First-principles data

Within r2SCAN, the (101) TiW<sub>7</sub> surface (space group P4/mmm, tetragonal) is found to have a surface formation energy of 3.7 J m⁻².
Within r²SCAN+rVV10, Be<sub>9</sub>Sb<sub>2</sub>SiTe<sub>8</sub> (space group P-4m2, tetragonal) is found to have a cell volume per atom of 23 Å3/atom.
Within r2SCAN, CNZr<sub>4</sub> (space group I4<sub>1</sub>md, tetragonal) is found to have a formation energy from the elements of -1.0 eV atom⁻¹.
the (011) BaGa<sub>2</sub>La<sub>2</sub>O<sub>8</sub>Pb surface (space group P-1, triclinic) was studied in r2SCAN, where its surface formation energy equals 0.6 J m⁻².